DFT results

A C atom (in C8H12Pt; bonded to 2 H and Pt, and to Ru of the surface) of reacted Pt(MeCp)Me3 (split into C8H12Pt (on Al and Ru), CH3 (on Al and Ru) and H (on Ru)) on bare RuAl(110) surface (areal coverage of 1.00 per square nanometer) was studied in r²SCAN ΔSCF on r²SCAN+rVV10 geometries (remark: not checked against measurements; other products may be lower), where its C 1s CLS vs. C bonded to 3 H and Pt in gaseous (CH3C5H4)Pt(CH3)3, aligned to the vacuum level by adding the adsorbate-free slab's work function equals -1.14 eV, its initial-state part of the C 1s shift (relative to C bonded to 3 H and Pt in gaseous Pt(MeCp)Me3, after adding the adsorbate-free surface's work function) equals 1.84 eV and its final-state (screening) part of the C 1s shift (relative to C bonded to 3 H and Pt in gaseous Pt(MeCp)Me3, after adding the adsorbate-free surface's work function) equals -2.98 eV.
Within PBEsol ΔSCF on r²SCAN+rVV10 geometries, a C atom (in CH3Al; bonded to 3 H and Al) of reacted AlHMe2 (split into CH3Al (on Ir), H (on Ir) and CH3 (on Ir)) on pristine Ir(111) (areal coverage of 0.98 per square nanometer) (remark: not checked against measurements; other products may be lower) is found to have a core-level C 1s binding-energy shift (relative to C bonded to 3 H and Al in gaseous AlHMe2, after adding the adsorbate-free surface's work function) of -0.77 eV.